Calculated properties

## bixbyite In₂O₃ [Ia3̄, no. 206], substitutional Cr on the In site, charge +1, spin 1, on the In site with 6 O at a mean 2.19 Å, about C2 symmetry, nucleus: In with 6 O at 2.16 to 2.30 Å, 3.35 Å from the atom with the most spin, mean of 2 alike
PBEsol on HSE06 geometries results
quadrupole coupling eQVzz/h of ¹¹⁵In: 190 MHz
net spin on the atom (in its Voronoi cell): 0.007 electrons